According to HSE, a Ta<sub>2</sub>Pt<sub>4</sub>Ni<sub>3</sub>(001) slab (space group C2/m) (15.1 Å film) has an average DOS within approximately ±0.2 eV of the Fermi level of 0.465 states/eV per atom.
At the r²SCAN+rVV10 level, a CaNi<sub>2</sub>Ga(10-10) slab (space group P6<sub>3</sub>/mmc) (10.6 Å film) (remark: doubtful) shows an average DOS within approximately ±0.2 eV of the Fermi level of 0.777 states/eV per atom.
According to HSE03, a TaNbWSi<sub>6</sub>(100) slab (space group Fmm2) (4.6 Å film) has an average DOS within approximately ±0.2 eV of the Fermi level of 0.545 states/eV per atom.
At the GGA-PBEsol level, YCr2O6 (space group P-31m) shows an average DOS within approximately ±0.2 eV of the Fermi level of 0.361 states/eV per atom, a spin polarisation in the vicinity of the Fermi level of 100 % and a largest atomic spin magnetic moment of 1.400 Bohr magnetons.
According to HSE12s, the (110) surface of RhNi4 (space group I4/mmm) (3.6 Å film) (remark: doubtful: the run may have ended in a false, metastable or unconverged electronic or spin state) has an average DOS within approximately ±0.2 eV of the Fermi level of 0.212 states/eV per atom, a spin polarisation in the vicinity of the Fermi level of -11.50 % and a largest atomic spin magnetic moment of 1.572 Bohr magnetons.
According to r²SCAN, a BaRuP(100) slab (space group P4/nmm) (6.0 Å film) has an average DOS within approximately ±0.2 eV of the Fermi level of 0.740 states/eV per atom.
According to HSE, the (100) surface of Ta2Nb (space group I4/mmm) (6.6 Å film) has an average DOS within approximately ±0.2 eV of the Fermi level of 0.891 states/eV per atom.
At the HISS level, the (110) surface of Rh4PtAl5 (space group P4/mmm) (6.2 Å film) shows an average DOS within approximately ±0.2 eV of the Fermi level of 0.250 states/eV per atom.